{"compound": "tetragonal NpFe2Si2", "space_group": "I4/mmm, No. 139", "method": "DFT (r2SCAN)", "plasma energy [eV]": 2.26, "rms Fermi velocity ⟨v_F²⟩^(1/2) [×10⁵ m/s]": 2.68, "interconnect figure of merit ρλ [×10⁻¹⁶ Ω m²]": 26.8, "lowest free-carrier plasma energy [eV]": 2.18, "max. plasma freq. [eV]": 2.40, "electrical resistivity times electron mean free path (ρ·λ) for transport along the best axis [×10⁻¹⁶ Ω m²]": 23.0}
{"compound": "monoclinic CaMg4V3O12", "space_group": "Cc, No. 9", "method": "r²SCAN+U", "DOS effective mass md* of the conduction band [mₑ]": 15, "effective conduction band density of states (300 K) [cm⁻³]": 1.5e+21, "energy of the next same-spin conduction band above the lowest conduction band [eV]": 0.00, "energy distance to the bottom of the conduction band of opposite spin [eV]": 0.02, "hole effective mass mh* [mₑ]": 47, "hole DOS mass mdh [mₑ]": 12}